DFT results

When benzene I (C6H6) ((010)-plane biaxial strain: +1.5%) is calculated with r²SCAN+D3(BJ), the longest H bond length in the first coordination shell is 1.084 Å and the strain perpendicular to the (010) plane is -1.494 %.
When C20H10N2 (P-1, No. 2) (under 6 GPa pressure) is calculated with r²SCAN+D3(BJ), the longest H bond length in the first coordination shell is 1.082 Å and the volume change is -19.03 %.
We ran r²SCAN+D3(BJ) on C8H18N4O6 (P21/c, No. 14) (under 1 GPa pressure) and found that its longest H bond length in the first coordination shell is 1.092 Å and its volume change is -5.519 %.
We ran HSE06+D3 on C12H6N2O2S (P21/c, No. 14) (under 6 GPa pressure) and found that its longest H bond length in the first coordination shell is 1.080 Å and its volume change is -20.51 %.
We ran r²SCAN+D3(BJ) on C14H16N2O6 (P-1, No. 2) (under 4 GPa pressure) and found that its longest H bond length in the first coordination shell is 1.096 Å and its volume change is -14.49 %.
When C14H12O8S4 (P-1) is calculated with r²SCAN+D3(BJ), the longest H bond length in the first coordination shell is 1.090 Å.
When C7H6ClNO2 (P-1, No. 2) (under 1.5 GPa pressure) is calculated with HSE06+D3, the longest H bond length in the first coordination shell is 1.087 Å and the volume change is -9.314 %.
We ran HSE06+D3 on C6H3Cl3 (C2/c) (at 2 GPa) and found that its longest H bond length in the first coordination shell is 1.080 Å and its volume change is -14.43 %.
We ran HSE06+D3 on C6H10Br2HgN2S4 (P-1, No. 2) (under 6 GPa pressure) and found that its longest H bond length in the first coordination shell is 1.092 Å and its volume change is -22.89 %.
When C14H24Ge2 (C2/m, No. 12) (under 1 GPa pressure) is calculated with HSE06+D3, the longest H bond length in the first coordination shell is 1.090 Å and the volume change is -7.667 %.
When C8H8N4O2 (P21/c) (at 1.5 GPa) is calculated with HSE06+D3, the longest H bond length in the first coordination shell is 1.092 Å and the volume change is -7.349 %.
We ran r²SCAN+D3(BJ) on C18H10Cl2 (P-1, No. 2) (under 6 GPa pressure) and found that its longest H bond length in the first coordination shell is 1.080 Å and its volume change is -18.56 %.
When C8H6Te2 (P21/c, No. 14) (under 0.5 GPa pressure) is calculated with HSE06+D3, the longest H bond length in the first coordination shell is 1.087 Å and the volume change is -5.220 %.
We ran PBEsol on KH2PO3S (Cm, No. 8) ((001)-plane biaxial strain: +1%) and found that its longest H bond length in the first coordination shell is 1.056 Å and its strain perpendicular to the (001) plane is -0.514 %.
We ran r²SCAN+D3(BJ) on C4H9N7 (P21/m) (at 6 GPa) and found that its longest H bond length in the first coordination shell is 1.075 Å and its volume change is -19.35 %.
When C3H7PO2 (P-1, No. 2) (under 3 GPa pressure) is calculated with HSE06+D3, the longest H bond length in the first coordination shell is 1.407 Å and the volume change is -19.46 %.
When C2H8FN4O4P (Cc) (at 1.5 GPa) is calculated with r²SCAN+D3(BJ), the longest H bond length in the first coordination shell is 1.032 Å and the volume change is -6.824 %.
We ran r²SCAN+D3(BJ) on C18H10Cl2O2S2 (P-1, No. 2) and found that its longest H bond length in the first coordination shell is 1.091 Å.
We ran r²SCAN+D3(BJ) on C10H6As4O4 (Fmmm, No. 69) ((001)-plane biaxial strain: -1.2%) and found that its longest H bond length in the first coordination shell is 1.076 Å.
We ran rVV10 on C31H19N3 (Cc, No. 9) (under 1.5 GPa pressure) and found that its longest H bond length in the first coordination shell is 1.091 Å and its volume change is -8.398 %.
When C10H18 (P21/c, No. 14) (under 1.5 GPa pressure) is calculated with HSE06+D3, the longest H bond length in the first coordination shell is 1.099 Å and the volume change is -9.860 %.
When C20H16Br2 (P-1, No. 2) (under 6 GPa pressure) is calculated with HSE06+D3, the longest H bond length in the first coordination shell is 1.082 Å and the volume change is -22.55 %.
When the strontium tin hydride Sr2SnH8 (C2/m, No. 12) ((001)-plane biaxial strain: +2%) is calculated with HSE06, the longest H bond length in the first coordination shell is 2.433 Å and the strain perpendicular to the (001) plane is -1.020 %.
We ran r²SCAN+D3(BJ) on C10H12N2 (P21/c, No. 14) (under 2 GPa pressure) and found that its longest H bond length in the first coordination shell is 1.094 Å and its volume change is -10.59 %.